First-principles data

At the r2SCAN+rVV10 with HSE06 band edges level, SiC<sub>2</sub>N<sub>4</sub>(111) [Pn-3m] on top of alumina(0001) [R-3c] shows a valence offset (film less substrate) of 0.42 eV and a conduction offset (film less substrate) of -2.22 eV.
According to r2SCAN+rVV10 with HSE06 band edges, R-3m CdCN2(11-20) on P-3m1 PtS2(0001) has a valence offset (film less substrate) of 0.36 eV and a conduction offset (film less substrate) of 2.76 eV.